compound; case; functional; remark; result
amorphous HfO2 with 6.7 OH per nm², carrying the product of O-H* + RuCpEt(CO)2 → O-RuEt(CO)2* + CpH; reaction RuEt(CO)2* + H2 → RuH(CO)2* + C2H6, 1.19 nm² supercell; r2SCAN+rVV10; "one patch of a glass that a learned potential made; the precursor's own reaction is doubtful"; "H–C separation at the saddle point for the bond that forms 1.72 Å; Ru–H separation at the saddle point for the bond that forms 1.64 Å; interatomic H–H distance at the TS for a bond that breaks 1.11 Å; Ru–C separation at the saddle point for the bond that breaks 2.24 Å; lower bound on the saddle-point imaginary frequency 854 cm^-1; ZPE contribution to the energy of the transition state measured from the separated reactants 0.10 eV"
bare W(110); "reaction C8H20NSi* + H2O → SiMe2(nBu)(NMe2) + OH* at a full inhibitor layer of butyl(dimethylamino)dimethylsilane (bound by SiMe2(nBu)(NMe2) → SiC8H20N* + ½ H2; 2.0 per nm²), 1.48 nm² cell"; r2SCAN+rVV10; -; "H–C separation at the saddle point for the bond that forms 1.44 Å; O–H separation at the saddle point for the bond that breaks 1.21 Å; shorter of the two scissile carbon–tungsten bond distances at the transition state 2.46 Å; carbon–tungsten distance in the transition state for the longer of the two such bonds broken in the reaction 2.78 Å; N–W separation at the saddle point for the bond that breaks 2.41 Å; lower bound on the saddle-point imaginary frequency 1197 cm^-1"
amorphous Si3N4 with 4.3 NH2 and 4.3 NH per nm², carrying the product of CoCp(CO)2 → Co(C5H5)(CO)* + CO; reaction Co(C5H5)(CO)* + H2 → CoH(CO)* + CpH, 1.16 nm² supercell; r2SCAN+rVV10; "one patch of a glass that a learned potential made; the precursor's own reaction is doubtful; the reference surface relaxed to a lower form; the slab has a lower form"; "H–C separation at the saddle point for the bond that forms 1.40 Å; Co–H separation at the saddle point for the bond that forms 1.60 Å; interatomic H–H distance at the TS for a bond that breaks 1.25 Å; lower bound on the saddle-point imaginary frequency 991 cm^-1"